First-principles data

AlPt3Fe2 (021) surface (Cmmm) by DFT-r2SCAN → γ_surf 2.02 J/m²
ZnCu2GeTe2S2 (100) surface (C2) by r2SCAN+rVV10 (remark: may be polar) → γ_surf 0.87 J/m²
Ge3Te2Se (10-11) surface (P-3m1) by r2SCAN+rVV10 (remark: perhaps lowered by a distortion) → γ_surf 0.37 J/m²
CaBa3Si8 (01-12) surface (R32) by DFT-r2SCAN (remark: perhaps lowered by a distortion) → γ_surf 0.79 J/m²